Ge-doped InN (P63mc, 2.78% of In sites substituted, 8.9×10²⁰ cm⁻³), neutral dopants on a regular lattice, r2SCAN cell of the dopant-free crystal, SOC off / r2SCAN (remark: the same calculation in HSE06 missed its lab check) / electron optical mass parallel to c for the rigid-band host at equal carrier concentration 0.402 m_e / basal-plane (⊥ c) electron conductivity mass of the pristine host under equivalent rigid-band n-type doping 0.440 m_e
Ti-doped InGaZnO₄ (R3m, 25% of Zn sites substituted, 3.1×10²¹ cm⁻³), Ga/Zn layer-ordered crystal, periodic neutral dopants on C_s sites, pristine r2SCAN cell, no SOC / r2SCAN (remark: not checked against measurements; another form is close in energy, and other methods may prefer it) / doping-induced conduction band edge shift (aligned at the host cores) 0.010 eV / fraction of spectral weight preserved at the conduction band edge 97 % / Ti contribution to the conduction band minimum 1.2 % / conduction band edge spin splitting (minority minus majority) 0.022 eV
interstitial H in non-crystalline In-Sn oxide of metal ratio In:Sn = 9:1, site average / HISS + transition-state theory with r2SCAN prefactors (remark: a learned potential made the glass; not checked against measurements; in r2SCAN it would probably ionise first at some sites; a larger cell would probably lower r2SCAN's barrier at some sites) / log10 hopping rate [s⁻¹], easiest (lowest-E_a) H hop among metals, charge -1, 100 °C 2.5 / log10 hopping rate [s⁻¹], easiest (lowest-E_a) H hop among metals, charge -1, 250 °C 5.5 / log10 hopping rate [s⁻¹], easiest (lowest-E_a) H hop among metals, charge -1, 400 °C 7.1
bare monoclinic ZrO2(-111), surface Zr atom (bonded to 6 O, and to Cl of the adsorbate; 1.3 Å below the adsorbate-free surface's top heavy atom; one of 4 alike) beside the adsorbed product of the step TiCl3* → TiCl2* + Cl* (earlier: TiCl4 dissociates at its bond to Cl), coverage 0.75 per nm² / r2SCAN ΔSCF on r2SCAN+rVV10 geometries (remark: its lab check passed, but had no case like this; the product may have lower forms; less sure for a transition metal in a compound) / Zr 3d5/2 BE shift from the substrate signal 0.19 eV / ΔBE_initial(Zr 3d5/2) vs. substrate peak 0.19 eV / final-state contribution to the Zr 3d5/2 core-level shift relative to the substrate peak 0.00 eV
H_O (one H on an O site) in amorphous In-Hf-Zn oxide with In:Hf:Zn = 3:1:2, averaged across sites, E_F at the CBM, relative to half the O₂ and half the H₂ energies / HISS (remark: a learned potential made the glass; not checked against measurements) / E_form, charge state +1 4.10 eV
rock-salt MgO, gold atom occupying a magnesium lattice site (AuMg), net magnetization 1 μB (q = 0), 0 μB (q = -1) / HISS (remark: this method missed its lab check) / (0/−) level relative to the valence band maximum 4.11 eV / (0/−) level's depth below the conduction band minimum 3.70 eV
near-interface O interstitial in HfO₂/Si(001), 7.8 Å into the Si from interface 2, the lower (001) face of Si against HfO2, bonded to 2 Si at charge 0, Fermi level at the VBM of Si, against O2 molecules / HISS (remark: one site in one model; not converged with the cell's size; not checked against measurements) / E_form(q = 0) -3.02 eV
As-site-doped BAs (F-43m) with 5.7×10²⁰ C atoms per cm³ (1.56% of that sublattice), neutral dopants on a regular lattice, r2SCAN cell of the dopant-free crystal, SOC off / LAK on r2SCAN geometries (remark: not checked against measurements) / number of delocalised holes introduced per dopant 1
bare Cu(110) surface, C atom (in C2H6Al; bonded to 3 H and Al, and to Cu of the surface) of the adsorbed product of the step AlMe3 → AlMe2* + Me*, adsorption density 0.93 nm⁻² / PBEsol ΔSCF on r2SCAN+rVV10 geometries (remark: its lab check passed, but had no case like this; the product may have lower forms) / C 1s BE (vs. E_F, one-point calibration to experiment) 283.76 eV
Ga₂O₃ in the amorphous state, O atom (bonded to 3 Ga; 2.72 Å from the defect) at interstitial H (charge +1; as a hydroxyl; nearest metals Ga at 2.4 Å, Ga at 2.5 Å, Ga at 2.8 Å, Ga at 3.0 Å and Ga at 3.1 Å) / HSE06 on r2SCAN geometries (remark: such values missed their lab check; a learned potential made the glass; includes a lasting rearrangement of the glass) / oxygen-17 quadrupolar coupling C_Q 5.37 MHz
Ru(0001), with a quarter layer of O in hcp hollows (2×2), band of the torsion of CH3 bonded to N (4 modes per cell) at the reacting site after the step Ti(NMe2)4 → Ti(NMe2)3* + NMe2*, 1.0 nm² cell / r2SCAN+rVV10 (remark: the product may have lower forms) / contrib. of named motion to band 37 %
adsorbed C monomer on ML 1T-HfS₂ / HSE06+D3(BJ)//r2SCAN+rVV10 (remark: not checked against measurements; the adatom is metastable, as it's lower once it enters or rearranges the surface) / atomic adsorption energy with respect to the isolated atom (negative means binding) -3.232 eV
gaseous HfCl3(O2CH), name: trichloro(formato)hafnium / binary-encounter-Bethe (BEB) theory on G0W0 levels//ωB97X-D3(BJ) (remark: not checked against measurements) / total electron ionization cross section at 100 eV 18.0 Å² / total electron ionization cross section at 200 eV 14.5 Å² / total electron ionization cross section at 500 eV 8.58 Å² / total electron ionization cross section at 1000 eV 5.22 Å²
tetragonal (P42/nmc) Hf0.5Zr0.5O2 with Ca on 3.12% of the cation sites and Ta on 6.25% of the cation sites, stress-free, one quasi-random Zr15Hf14Ta2CaO64 cell / HSE06 (remark: not checked against measurements; the tetragonal cell is distorted, and is tetragonal only on average) / calculated band gap E_g (counting any defect levels) 5.38 eV
OH/NH-terminated β-Si₃N₄(0001) (6.0 OH nm⁻², 6.0 NH nm⁻²), band of the antisymmetric C-H stretch of CH3 bonded to Si (6 modes per cell) at the reacting site after the step O-H* + SiMe3(NMe2) → O-SiMe3* + HNMe2, in-plane cell area of 1.5 nm² / rev-vdW-DF2 (remark: not checked against measurements; the product may have lower forms) / per-cell infrared absorption intensity for light polarized normal to the surface 13 km/mol
the reaction SiH3N(CH3)2* → N(CH3)2* + SiH3* on Si-terminated Mo3Si(110) precovered with 8.9 Cl per nm², 1.35 nm² cell / harmonic transition-state theory on RPBE//rev-vdW-DF2 (remark: the surface itself rearranges; the layer rearranges into a higher form than its reference, and a lower one may exist; may be too fast, as any rise to the separated fragments isn't counted; the reactant is unbound in this method, so this means little) / log10 of the rate constant of the forward reaction in s⁻¹ at 200 °C -37.7 / log10 of the rate constant of the forward reaction in s⁻¹ at 300 °C -29.5 / log10 of the rate constant of the forward reaction in s⁻¹ at 400 °C -23.7